Calculated properties

Calculations on the Sr_In defect in ZnInGaO₄ [R3m] (ordered model, charge -1, no free-carrier scattering, 1e20 defects/cm³) with PBEsol (partly with r²SCAN force constants) + T-matrix and Boltzmann transport (remark: the same calculation in r2SCAN missed its lab check on dopants that give free carriers; the real, disordered material conducts heat much less well) yield an average phonon-defect relaxation rate 1/τ at 0.5 THz, mass mismatch only of 0.00097 ns⁻¹, an average phonon-defect relaxation rate 1/τ at 1 THz, mass mismatch only of 0.015 ns⁻¹, an average phonon-defect relaxation rate 1/τ at 1.5 THz, mass mismatch only of 0.083 ns⁻¹, an average phonon-defect relaxation rate 1/τ at 2 THz, mass mismatch only of 0.23 ns⁻¹, an average phonon-defect relaxation rate 1/τ at 3 THz, mass mismatch only of 10 ns⁻¹ and an average phonon-defect relaxation rate 1/τ at 4 THz, mass mismatch only of 6.0 ns⁻¹.
With PBEsol (partly with r²SCAN force constants) + T-matrix and Boltzmann transport, we obtain for the Fe_Si defect in 4H-SiC (4H polytype, hexagonal (h) Si site, charge +2, 2 unpaired electrons, no free-carrier scattering, 1e20 defects/cm³) (remark: the same calculation in r2SCAN missed its lab check on dopants that give free carriers; leaves out scattering by the defect's spin or reorientation; from a small supercell, whose images affect the defect strongly; sensitive to a small gap between the defect's levels) an average phonon-defect relaxation rate 1/τ at 2 THz, mass mismatch only of 0.088 ns⁻¹, an average phonon-defect relaxation rate 1/τ at 3 THz, mass mismatch only of 0.53 ns⁻¹, an average phonon-defect relaxation rate 1/τ at 4 THz, mass mismatch only of 2.2 ns⁻¹, an average phonon-defect relaxation rate 1/τ at 6 THz, mass mismatch only of 30 ns⁻¹, an average phonon-defect relaxation rate 1/τ at 8 THz, mass mismatch only of 84 ns⁻¹ and an average phonon-defect relaxation rate 1/τ at 12 THz, mass mismatch only of 40 ns⁻¹.
Calculations on the Mn_In defect in cubic In₂O₃ (C2-symmetric In site, charge +2, 2 unpaired electrons, no free-carrier scattering, 1e20 defects/cm³) with HSE06 (partly with r²SCAN force constants) + T-matrix and Boltzmann transport (remark: the same calculation in r2SCAN missed its lab check on dopants that give free carriers; leaves out scattering by the defect's spin or reorientation) yield an average phonon-defect relaxation rate 1/τ at 0.5 THz, mass mismatch only of 0.0039 ns⁻¹, an average phonon-defect relaxation rate 1/τ at 1 THz, mass mismatch only of 0.060 ns⁻¹, an average phonon-defect relaxation rate 1/τ at 1.5 THz, mass mismatch only of 0.30 ns⁻¹, an average phonon-defect relaxation rate 1/τ at 2 THz, mass mismatch only of 0.94 ns⁻¹, an average phonon-defect relaxation rate 1/τ at 3 THz, mass mismatch only of 5.4 ns⁻¹ and an average phonon-defect relaxation rate 1/τ at 4 THz, mass mismatch only of 22 ns⁻¹.